Q: What does transition-state theory on optB88-vdW//r²SCAN+rVV10 give for the reaction HfCpCl3 → Hf(C5H5)Cl2* + Cl* (HfCpCl3 = trichloro(cyclopentadienyl)hafnium) on clean Pt(111) (1.07 nm² cell, gas at 10 Pa) (remark: r2SCAN+rVV10 missed its lab check on sticking probabilities; its electronic state is in doubt)?
A: The log10 of the rate constant of the reaction from the adsorbed state in s⁻¹ (250 °C) is 10.7.

Q: What does ωB97M-V//ωB97X-D3(BJ) give for the gas-phase DEA reaction SnH2F + e⁻ → SnH2 + F⁻ (remark: not checked against measurements)?
A: The thermochemical threshold energy at 0 K is 0.53 eV.